{"compound": "MgCd4O5", "space_group": "I4/m", "system": "+2% biaxial strain in the (100) plane", "method": "r2SCAN+rVV10", "calculated E_g [eV]": 0.4}
{"compound": "LaYCo", "space_group": "Immm", "system": "+1.6% uniaxial strain along [100]", "method": "r2SCAN", "longest La–neighbour distance in the first coordination sphere [Å]": 2.627, "mean strain normal to the load axis [%]": -0.413}
{"compound": "IrPt2Al3", "space_group": "Cmmm", "method": "HSE06", "formation energy [eV per atom]": -1.1}
{"compound": "PbSnSSe", "space_group": "R3m", "system": "at 3 GPa", "method": "r2SCAN", "relative change in volume ΔV/V_0 [%]": -4.963}
{"compound": "ordered ZnSn0.5Ge0.5N2", "space_group": "I-4", "method": "HSE06", "minimum optical phonon frequency ω_min at the Γ point (imaginary modes negative) [1/cm]": 160.4}
{"compound": "Tl2SeBr6", "space_group": "I4/m", "method": "PET-OMat-S (machine-learned potential)", "mean atomic volume [A^3/atom]": 34}
{"compound": "AlN", "space_group": "R3m", "system": "uniaxial ε_[0001] = +1.6%, ε_⊥ = 0", "method": "PBEsol", "calculated E_g [eV]": 3.7, "measured": "unstrained AlN (P63mc): band gap 6.02 eV (298 K, direct)"}
{"compound": "BaC2", "space_group": "C2/c", "method": "PBEsol", "minimum optical phonon frequency ω_min at the Γ point (imaginary modes negative) [1/cm]": 46.03}
{"compound": "Hf2TiSe6", "space_group": "R-3", "system": "(0001) biaxial strain, ε = -3%", "method": "optB88-vdW", "N(E) within ~0.2 eV of E_F [states/eV per atom]": 0.147}
{"compound": "ZnGaAl", "space_group": "F-43m", "method": "LDA", "mean atomic volume [A^3/atom]": 17}
{"compound": "HfMoGe", "space_group": "Pnma", "system": "(010) biaxial strain, ε = +1%", "method": "r2SCAN", "minimum optical phonon frequency ω_min at the Γ point (imaginary modes negative) [1/cm]": 82.37}
{"compound": "Tl2HSCl", "space_group": "P4mm", "method": "HSE06", "calculated smallest valence-to-conduction band gap at the same k-point [eV]": 2.334, "harmonic average of the effective mass of holes over crystal directions [m_0]": 0.407}
{"compound": "Sn3Te5Se", "space_group": "R3", "method": "rVV10", "D_calc [g/cm³]": 6.237, "mean nearest-neighbor separation [Å]": 3.000, "a-axis lattice constant [Å]": 7.605, "c-axis lattice parameter [Å]": 17.11, "avg. distance from Se to its 3 NNs [Å]": 2.878, "avg. distance from Te to its 3 NNs [Å]": 3.119}
{"compound": "ordered Mg0.5Hg0.5O", "space_group": "R-3m", "method": "HSE06", "calculated E_g [eV]": 3.2}
{"compound": "HfPdCuIn", "space_group": "F-43m", "system": "+1.5% biaxial strain in the (110) plane", "method": "LDA", "N(E) within ~0.2 eV of E_F [states/eV per atom]": 0.395, "mean carrier speed at the Fermi energy [10⁵ m/s]": 5.063}
{"compound": "Gd6TeO12", "space_group": "R-3", "method": "r2SCAN", "Θ_D (elastic) [K]": 411.2}
{"compound": "ordered Ga0.5Al0.5BAs2", "space_group": "Amm2", "method": "PBEsol", "remark": "without LO-TO splitting", "highest phonon wavenumber at q = 0 (without LO–TO splitting) [1/cm]": 605}
{"compound": "alpha-GeTe", "space_group": "R3m", "system": "-1% uniaxial strain along [1-100]", "method": "PBEsol", "calculated E_g [eV]": 0.3, "measured": "unstrained GeTe (R3m): optical gap 0.5 eV"}
{"compound": "BaY3Pd", "space_group": "Pm-3m", "method": "HSE06", "calculated E_g [eV]": 0.0}
{"compound": "HfPd2Ni", "space_group": "I4/mmm", "method": "r2SCAN", "N(E) within ~0.2 eV of E_F [states/eV per atom]": 0.495, "mean carrier speed at the Fermi energy [10⁵ m/s]": 3.772}
{"compound": "Cs2CuPbF6", "space_group": "Fm-3m", "system": "in the Cs2AgPbF6 lattice", "method": "PBEsol+DMFT", "largest long-lived d-shell local moment in the paramagnetic state [μ_B]": 0.966, "largest instantaneous d-shell moment m_inst [μ_B]": 0.984}
{"compound": "GeSi5", "space_group": "Imm2", "system": "[010] axis strained uniaxially by -1.5%", "method": "PBEsol", "remark": "doubtful", "low-frequency dielectric constant": 14}
{"compound": "MgZnSn2As4", "space_group": "Pc", "method": "PET-OMat-S (machine-learned potential)", "remark": "without LO-TO splitting", "highest phonon wavenumber at q = 0 (without LO–TO splitting) [1/cm]": 283}
{"compound": "Ti5WGa2", "space_group": "I4/mmm", "method": "r2SCAN+SOC", "mean atomic volume [A^3/atom]": 16}